| Formula | Space group | Functional | Lowest ω_opt(Γ) (< 0 if imaginary) [cm-1] |
|---|---|---|---|
| TaNbC2 | Pmmn, #59 | DFT (PBEsol) | 115.6 |